Calculated properties

Compound  Symmetry  Case  Theory  Remark  Result
ReAl12  Im-3, cubic  r2SCAN structure  LAK + Boltzmann transport with a constant mean free path  the same calculation in r2SCAN missed its lab check  low-field Hall coefficient R_0 at T = 295 K 9.36 ×10⁻¹⁰ m³/C
CaPb  P4/mmm, tetragonal  r2SCAN structure  PBEsol + Boltzmann transport with a constant mean free path  the same calculation in r2SCAN missed its lab check; the lattice has imaginary phonons at 295 K in one or more functionals; the mean Hall coefficient's sign depends on the scattering that is assumed; so anisotropic that a polycrystal's value can lie far from the mean  295 K ordinary Hall coeff. (low field, B along a, − for electrons, + for holes) 2.72 ×10⁻¹⁰ m³/C; ordinary Hall resistivity per unit field ρ_H/B at 295 K for weak B along c (negative for electron-like conduction) -0.965 ×10⁻¹⁰ m³/C; orientation-averaged normal Hall coefficient at 295 K (low field, negative for n-type conduction) 1.49 ×10⁻¹⁰ m³/C
YB2C2  P4/mbm  r2SCAN structure  r2SCAN + spin-orbit coupling + Boltzmann transport with a constant relaxation time  the same calculation in r2SCAN missed its lab check on Hall coefficients for a constant mean free path  295 K ordinary Hall coeff. (low field, B along a, − for electrons, + for holes) -2.43 ×10⁻¹⁰ m³/C; ordinary Hall resistivity per unit field ρ_H/B at 295 K for weak B along c (negative for electron-like conduction) -2.95 ×10⁻¹⁰ m³/C; orientation-averaged normal Hall coefficient at 295 K (low field, negative for n-type conduction) -2.60 ×10⁻¹⁰ m³/C
CrB-type ZrPd  -  r2SCAN structure, axes a < c < b  r2SCAN + Boltzmann transport with a constant relaxation time  this method missed its lab check on Hall coefficients for a constant mean free path; the lattice has imaginary phonons at 295 K in one or more functionals  295 K ordinary Hall coeff. (low field, B along a, − for electrons, + for holes) -6.37 ×10⁻¹⁰ m³/C; ordinary Hall effect (OHE) coefficient in a weak b-axis magnetic field at 295 K (negative for electrons) 0.133 ×10⁻¹⁰ m³/C; ordinary Hall resistivity per unit field ρ_H/B at 295 K for weak B along c (negative for electron-like conduction) -4.10 ×10⁻¹⁰ m³/C; orientation-averaged normal Hall coefficient at 295 K (low field, negative for n-type conduction) -3.45 ×10⁻¹⁰ m³/C
CaCu2Sn2  C2/m, monoclinic  r2SCAN structure, axes b < c < a  r2SCAN + Boltzmann transport with a constant relaxation time  this method missed its lab check on Hall coefficients for a constant mean free path  orientation-averaged normal Hall coefficient at 295 K (low field, negative for n-type conduction) 1.60 ×10⁻¹⁰ m³/C
La3Sn4  Cmcm  r2SCAN structure, axes a < b < c  r2SCAN + Boltzmann transport with a constant relaxation time  this method missed its lab check on Hall coefficients for a constant mean free path  295 K ordinary Hall coeff. (low field, B along a, − for electrons, + for holes) 13.4 ×10⁻¹⁰ m³/C; ordinary Hall effect (OHE) coefficient in a weak b-axis magnetic field at 295 K (negative for electrons) 16.1 ×10⁻¹⁰ m³/C; ordinary Hall resistivity per unit field ρ_H/B at 295 K for weak B along c (negative for electron-like conduction) 19.0 ×10⁻¹⁰ m³/C; orientation-averaged normal Hall coefficient at 295 K (low field, negative for n-type conduction) 16.2 ×10⁻¹⁰ m³/C
LaCu2  P6/mmm  r2SCAN structure  HSE06 + Boltzmann transport with a constant relaxation time  the same calculation in r2SCAN missed its lab check on Hall coefficients for a constant mean free path; the mean Hall coefficient's sign depends on the scattering that is assumed  295 K ordinary Hall coeff. (low field, B along a, − for electrons, + for holes) -1.01 ×10⁻¹⁰ m³/C; ordinary Hall resistivity per unit field ρ_H/B at 295 K for weak B along c (negative for electron-like conduction) -1.33 ×10⁻¹⁰ m³/C; orientation-averaged normal Hall coefficient at 295 K (low field, negative for n-type conduction) -1.12 ×10⁻¹⁰ m³/C
B33 HfNi  Cmcm, orthorhombic  r2SCAN structure, axes a < c < b  LAK + Boltzmann transport with a constant mean free path  the same calculation in r2SCAN missed its lab check; a component's sign depends on the scattering that is assumed  295 K ordinary Hall coeff. (low field, B along a, − for electrons, + for holes) 0.434 ×10⁻¹⁰ m³/C; ordinary Hall effect (OHE) coefficient in a weak b-axis magnetic field at 295 K (negative for electrons) 0.898 ×10⁻¹⁰ m³/C; ordinary Hall resistivity per unit field ρ_H/B at 295 K for weak B along c (negative for electron-like conduction) -0.699 ×10⁻¹⁰ m³/C; orientation-averaged normal Hall coefficient at 295 K (low field, negative for n-type conduction) 0.211 ×10⁻¹⁰ m³/C
Ir4Si5  P2_1/m, monoclinic  r2SCAN structure, axes b < a < c  r2SCAN + spin-orbit coupling + Boltzmann transport with a constant relaxation time  the same calculation in r2SCAN missed its lab check on Hall coefficients for a constant mean free path; so anisotropic that a polycrystal's value can lie far from the mean  orientation-averaged normal Hall coefficient at 295 K (low field, negative for n-type conduction) -6.20 ×10⁻¹⁰ m³/C
CaAuGa  Pnma, orthorhombic  r2SCAN structure, axes b < a < c  r2SCAN + spin-orbit coupling + Boltzmann transport with a constant mean free path  the same calculation in r2SCAN missed its lab check; the mean Hall coefficient's sign depends on the scattering that is assumed  295 K ordinary Hall coeff. (low field, B along a, − for electrons, + for holes) 1.51 ×10⁻¹⁰ m³/C; ordinary Hall effect (OHE) coefficient in a weak b-axis magnetic field at 295 K (negative for electrons) -2.36 ×10⁻¹⁰ m³/C; ordinary Hall resistivity per unit field ρ_H/B at 295 K for weak B along c (negative for electron-like conduction) -4.11 ×10⁻¹⁰ m³/C; orientation-averaged normal Hall coefficient at 295 K (low field, negative for n-type conduction) -1.65 ×10⁻¹⁰ m³/C
cubic zirconium monophosphide  -  r2SCAN structure  HSE06 + Boltzmann transport with a constant mean free path  the same calculation in r2SCAN missed its lab check  low-field Hall coefficient R_0 at T = 295 K -1.86 ×10⁻¹⁰ m³/C
nisbite (nickel diantimonide)  -  r2SCAN structure, axes c < a < b  r2SCAN + spin-orbit coupling + Boltzmann transport with a constant relaxation time  the same calculation in r2SCAN missed its lab check on Hall coefficients for a constant mean free path; the mean Hall coefficient's sign depends on the scattering that is assumed  295 K ordinary Hall coeff. (low field, B along a, − for electrons, + for holes) 1.45 ×10⁻¹⁰ m³/C; ordinary Hall effect (OHE) coefficient in a weak b-axis magnetic field at 295 K (negative for electrons) 1.76 ×10⁻¹⁰ m³/C; ordinary Hall resistivity per unit field ρ_H/B at 295 K for weak B along c (negative for electron-like conduction) -0.573 ×10⁻¹⁰ m³/C; orientation-averaged normal Hall coefficient at 295 K (low field, negative for n-type conduction) 0.879 ×10⁻¹⁰ m³/C